DFT results

1. Ru solute at the Cu Σ5(310)[001] STGB (fcc), Cu-site substitution, solute areal density 1.24 nm⁻²: LDA + Landauer transport (remark: the same calculation in r2SCAN missed its lab check on pure metals' clean boundaries; what a magnetic solute adds depends strongly on the functional; the functionals differ on the solute's moment; may not be converged; its magnetic state is unsure) specific resistance of the spin-up channel 0.623 fΩ m², spin-resolved specific resistance (spin down) 0.623 fΩ m²